We ran HSE06 on Sr2Y2O5 (space group Cmce) and found that its calculated electronic band gap is 5.15 eV. We ran r2SCAN on ScZr2Sb (space group Cmcm) and found that its magnetic moment is 0.00 μB per atom. When an AgNa<sub>4</sub>F<sub>5</sub>(010) slab (space group Immm, No. 71) is calculated with r2SCAN, the E<sub>vac</sub> − E<sub>VBM</sub> is 4.84 eV. When Pb<sub>3</sub>B<sub>2</sub>O<sub>6</sub> (space group C2/m, No. 12) is calculated with r2SCAN with independent particles and HSE06's gap, at long wavelengths, the long-wavelength birefringence in the independent-particle approximation is 0.118 and the static refractive index in the independent-particle approximation is 2.01.